First-principles data

crystal; symmetry; system; theory; remark; surface energy [J m⁻²]
BaZnGeS4; I222; (100) surface; r2SCAN; -; 0.3
La2W3O12; C2/c; (010) surface; r2SCAN; -; 0.5
half-Heusler MgPtSb; F-43m; (331) surface; r2SCAN; -; 1.0
SbB3O6; C2; (20-1) surface; r2SCAN; -; 0.6
GdScO3; Pnma; (001) surface; r2SCAN; -; 1.5
Ba8Pt8MoTe7O48; P312; (10-11) surface; r2SCAN; may be polar; 1.0
Mg4ZnAl3Cr4S16(010) surface; P2/m; -; r2SCAN; -; 0.7
Sr4IrO6(10-10) surface; R-3c; -; r2SCAN; -; 1.1
Pd13B2; P-1; (10-1) surface; r2SCAN; -; 1.7
LaAl4(101) surface; I4/mmm; -; r2SCAN+rVV10; -; 1.1
Mg3CdS4(221) surface; P-43m; -; r2SCAN; may be polar; 0.9
Fe7Ni3(20-1) surface; C2/m; -; r2SCAN; -; 2.4
Ba2MgCu2(011) surface; Immm; alternate slab termination; r2SCAN; -; 0.5
RbAg3Te2; C2/m; (001) surface; r2SCAN+rVV10; -; 0.3
Y4ThN5; I4/m; (310) surface; r2SCAN+rVV10; -; 1.3
La3Pt4Zn7(011) surface; Immm; -; r2SCAN; -; 0.9
CsNa3Li12Si4O16; I4/m; (001) surface; r2SCAN; -; 0.7
K2GeSe3(100) surface; P-1; -; r2SCAN+rVV10; -; 0.2
TaVCo; Amm2; (001) surface; r2SCAN; -; 3.0
ScMnPt2(012) surface; Pmmm; -; r2SCAN; -; 1.5
Y2IrAl8(113) surface; P4/mmm; -; r2SCAN; -; 1.5
Y2MgGe2(221) surface; P4/mbm; -; r2SCAN; -; 1.3
Sb3AsTe6(001) surface; P21/m; -; r2SCAN+rVV10; -; 0.2
Sc17VB36(10-11) surface; R-3m; -; r2SCAN; -; 2.9
ScAgSn(10-10) surface; P-62m; -; r2SCAN; -; 1.2
SrSn3Se4; R-3m; (01-15) surface; r2SCAN; -; 0.2
Sc4Sb3; I-43d; (321) surface; r2SCAN+rVV10; -; 1.2
Y15CrO16(O2)8(130) surface; Cm; -; r2SCAN; -; 1.1
rock-salt SnTe(210) surface; -; -; r2SCAN; -; 0.2
Cu8Mg4Ge4Te15S(310) surface; Cm; -; r2SCAN; may be polar; 0.4
In7IrSe20(100) surface; P1; -; r2SCAN+rVV10; -; 0.2
ScZr2Bi; I-4; (110) surface; r2SCAN; -; 1.0